Simulation summary

## Sn3ZnPd4Ca2 in P-4m2
DFT-r2SCAN results
bulk modulus B0: 84 GPa